Crystal & Space group & Functional & Result \\
\hline
RbMgMnTe$_{3}$ & #11 & r2SCAN+rVV10 & ΔE to next VB (same spin) 0.07 eV \\
K$_{3}$ZnNi$_{2}$F$_{9}$ & #123 & r2SCAN+U & ΔE to next VB (same spin) 0.33 eV \\
Ba3U2SnS9 & P-3m1 & r2SCAN+rVV10 & ΔE to next VB (same spin) 0.63 eV \\
HgMnO3 & P-1 & r2SCAN+U & ΔE to next VB (same spin) 0.04 eV \\
LaNiIO6 & P312 & r2SCAN meta-GGA & ΔE to next VB (same spin) 0.00 eV \\
Ce$_{3}$PuO$_{8}$ & #166 & r2SCAN meta-GGA & ΔE to next VB (same spin) 0.14 eV \\
Sr2CoPdO5 & Cmc21 & r2SCAN+U & ΔE to next VB (same spin) 0.00 eV \\
LuMnF7 & P21/m & r2SCAN+U & ΔE to next VB (same spin) 0.01 eV \\
C$_{22}$H$_{28}$MnN$_{6}$O$_{10}$S$_{2}$ & #2 & r2SCAN+rVV10 & ΔE to next VB (same spin) 0.36 eV; energy spacing ΔE between the α- and β-spin valence-band tops 1.60 eV \\
Na$_{2}$MnZr$_{2}$Te$_{6}$ & #12 & r2SCAN+rVV10 & ΔE to next VB (same spin) 0.00 eV \\
CuCoGaO$_{4}$ & #74 & r2SCAN+U & ΔE to next VB (same spin) 0.33 eV \\
CuCd$_{2}$(AsO$_{4}$)$_{2}$ & #2 & r2SCAN meta-GGA & ΔE to next VB (same spin) 0.53 eV \\
CsAgZnCl$_{5}$ & #15 & r2SCAN+rVV10 & ΔE to next VB (same spin) 0.41 eV \\
TlFeI$_{3}$ & #62 & r2SCAN+U+rVV10 & ΔE to next VB (same spin) 0.00 eV \\
CeSiBO$_{5}$ & #144 & r2SCAN+U & ΔE to next VB (same spin) 0.00 eV; energy spacing ΔE between the α- and β-spin valence-band tops 2.23 eV \\
cuprosklodowskite (CuU$_{2}$Si$_{2}$O$_{10}$(OH)$_{2}$·6H$_{2}$O) & - & r2SCAN meta-GGA & ΔE to next VB (same spin) 0.36 eV; energy spacing ΔE between the α- and β-spin valence-band tops 0.39 eV \\
Ag3P2O7 & Imma & r2SCAN meta-GGA & ΔE to next VB (same spin) 0.19 eV \\
Ba$_{3}$MnThS$_{6}$ & #167 & r2SCAN+rVV10 & ΔE to next VB (same spin) 0.00 eV \\
Ba$_{2}$YWO$_{6}$ & #166 & r2SCAN+U & ΔE to next VB (same spin) 2.49 eV \\
Na$_{2}$Cu$_{2}$B$_{12}$O$_{21}$ & #15 & r2SCAN meta-GGA & ΔE to next VB (same spin) 0.00 eV \\
Ba$_{3}$MnHf$_{2}$O$_{9}$ & #164 & r2SCAN+U & ΔE to next VB (same spin) 0.00 eV \\
RbAgPuCl$_{5}$ & #15 & r2SCAN+rVV10 & ΔE to next VB (same spin) 0.00 eV; energy spacing ΔE between the α- and β-spin valence-band tops 1.37 eV \\
SrAg$_{2}$F$_{6}$ & #63 & r2SCAN meta-GGA & ΔE to next VB (same spin) 0.00 eV \\
CsCuBe$_{2}$F$_{8}$ & #148 & r2SCAN meta-GGA & ΔE to next VB (same spin) 0.00 eV; energy spacing ΔE between the α- and β-spin valence-band tops 0.05 eV \\